* Ir2B3 (C2/m): PBE shortest interatomic distance d_min 1.823 Å